DFT results

- tetragonal YSi2(001) with a WB(001) overlayer: r2SCAN+rVV10 interface separation energy 2.95 J m-2, d_min (film–substrate) 2.02 angstrom, junction contact potential 0.137 eV
- Fm-3m Na2S(111) on P63/mmc WSe2(0001): r2SCAN+rVV10 interface separation energy 0.274 J m-2, d_min (film–substrate) 3.05 angstrom, interface dipole -0.604 eV